Calculated properties

Crystal  Case  Method  Remark  Result
bare TiN(100)  N atom (in C4H13N2Si; bonded to 2 C and Si, and to Ti of the surface) of the adsorbed product of the step SiH(NMe2)3 → SiH(NMe2)2* + NMe2*, coverage 0.86 per nm²  r2SCAN ΔSCF on r2SCAN+rVV10 geometries  its lab check passed, but had no case like this; the program warned about the relaxation's electronic state; the product may have lower forms; the hole is probably overscreened in this small cell  N 1s BE (vs. E$_{F}$, one-point calibration to experiment) 399.34 eV; N 1s CLS relative to the substrate component 2.12 eV; final-state component of the N 1s CLS (referenced to the substrate line) 1.45 eV
hydroxylated monoclinic ZrO$_{2}$($\bar{1}$11) surface (4.5 bridging OH/nm²)  N atom (bonded to 2 C and Hf) of intact adsorbed HfCp(NMe2)3, surface concentration Γ = 0.75 nm⁻²  PBEsol ΔSCF on r2SCAN+rVV10 geometries  its lab check passed, but had no case like this; partly dissociated, with a bond stretched by over 18%; at best metastable, as a reacted form is lower; a bond of the surface opens  N 1s binding energy (referenced to the vacuum level of the adsorbate-free surface, calibrated to one measured line) 402.07 eV
monoclinic HfO$_{2}$ ($\bar{1}$11) surface after fluorination (18.3 × 10¹⁴ F atoms/cm²)  N atom (bonded to 3 Si) of intact adsorbed trisilylamine, surface concentration Γ = 0.76 nm⁻²  HSE06 ΔSCF on r2SCAN+rVV10 geometries  its lab check passed, but had no case like this; the surface is metastable, as it has a lower form; a bond of the surface opens  N 1s binding energy (referenced to the vacuum level of the adsorbate-free surface, calibrated to one measured line) 403.74 eV
bare β-Si3N4(0001)  surface N atom (bonded to 2 Si, and to 2 B of the adsorbate; 0.1 Å below the adsorbate-free surface's top heavy atom) beside reacted B2H6 (split into B2H5 (on N and Si) and H (on Si)), coverage 0.67 per nm²  r2SCAN ΔSCF on r2SCAN+rVV10 geometries  its lab check passed, but had no case like this; the surface is metastable, as it has a lower form; other products may be lower  N 1s binding energy (referenced to the vacuum level of the adsorbate-free surface, calibrated to one measured line) 404.82 eV; N 1s CLS relative to the substrate component 2.19 eV; N 1s XPS shift due to initial-state effects, measured from the substrate's own peak 1.96 eV; final-state component of the N 1s CLS (referenced to the substrate line) 0.23 eV
bare Cu(100)  N atom (bonded to 2 C and Si, and to Cu of the surface) of intact adsorbed SiMe3(NMe2), coverage 0.99 per nm²  RPBE ΔSCF on r2SCAN+rVV10 geometries  its lab check passed, but had no case like this; the hole is probably overscreened in this small cell  N 1s BE (vs. E$_{F}$, one-point calibration to experiment) 399.28 eV
Mo(110) (clean surface)  N atom (in C8H21N2Si; bonded to H, C and Si, and to Mo of the surface; one of 2 alike) of reacted SiH2(NHtBu)2 (split into C8H21N2Si (on Mo) and H (on Mo)), surface concentration Γ = 0.65 nm⁻²  PBEsol ΔSCF on r2SCAN+rVV10 geometries  its lab check passed, but had no case like this; other products may be lower  N 1s BE (vs. E$_{F}$, one-point calibration to experiment) 398.70 eV